DFT results

Au5 Ni1 [C2/m] by N12 (remark: doubtful: it includes the strain energy of another functional's geometry) => E_f 0.04 eV per atom
YAl2BP4 [Imm2] by DFT-PBEsol => E_f -0.17 eV per atom
Ge2 Sc1 [C2/m] by WC (remark: doubtful: it includes the strain energy of another functional's geometry) => E_f -0.44 eV per atom
Zr2Hf2PtSe10 [P3m1] by vdW-DF-C09 (remark: doubtful: it includes the strain energy of another functional's geometry) => E_f -1.19 eV per atom
Cu2 La1 Lu1 Ni2 [P3̄m1] by PET-OMat-S (machine-learned potential) => E_f -0.31 eV per atom
Fe4 Si3 Sn5 [C2] by DFT (LDA) (remark: doubtful: it includes the strain energy of another functional's geometry) => E_f 0.10 eV per atom
Ge3 Mn1 S2 Te2 [R3̄m] by MACE-MPA-0 (machine-learned potential) => E_f -0.17 eV per atom
Mo4 Pt1 Rh1 [F4̄3m] by DFT-PBEsol => E_f 0.19 eV per atom
Au4 Cd3 Nb2 [P3̄m1] by DFT-PBEsol => E_f 0.00 eV per atom
Mn2RuC6P6 [P-31m] by DFT-PBEsol => E_f 1.15 eV per atom
Ag1 Al1 S2 [P3m1] by PET-OMat-S (machine-learned potential) => E_f -0.69 eV per atom
Au1 Cl4 Tl1 [C2/m] by DFT-HSE06 (remark: doubtful: it includes the strain energy of another functional's geometry) => E_f -0.59 eV per atom
Nb2 O9 Pb3 Zr1 [P3̄m1] by DFT-r2SCAN => E_f -2.33 eV per atom
Ir7Hg [Fm-3m] by DFT-HSE06 (remark: doubtful: it includes the strain energy of another functional's geometry) => E_f 0.26 eV per atom
Br3 Cs1 Pd1 [P6₃/mmc] by DFT-r2SCAN => E_f -1.12 eV per atom
S2 Se1 Zn3 [R3m] by DFT-r2SCAN => E_f -0.93 eV per atom